amorphous Ta58Y31Hf11 oxide; r2SCAN+rVV10 (remark: a learned potential made the glass); vibrational specific heat (harmonic, T = 100 K): 0.138 J/(g K); vibrational specific heat (harmonic, T = 150 K): 0.202 J/(g K); vibrational specific heat (harmonic, T = 200 K): 0.252 J/(g K); vibrational specific heat (harmonic, T = 250 K): 0.289 J/(g K); vibrational specific heat (harmonic, T = 300 K): 0.316 J/(g K); vibrational specific heat (harmonic, T = 400 K): 0.352 J/(g K)
amorphous Co41Fe38B21; DFT (r2SCAN) (remark: a learned potential made the glass); material density: 7.838 g/cm3; ⟨CN⟩: 12.24; mean bond length: 2.436 Å; energy of formation ΔEf: 0.004 eV atom⁻¹